DFT results

- B1 N1(110) surface [F-43m], 19.1 Å slab, cut between atomic planes 1.28 Å apart, with B and N outermost on both sides, reconstructed in a cell of 2.55 × 7.22 Å, for the N atom 0.55 Å below the outermost atom: r2SCAN meta-GGA Bader effective charge Q -2.26 e, shortest nitrogen-boron distance 1.453 Å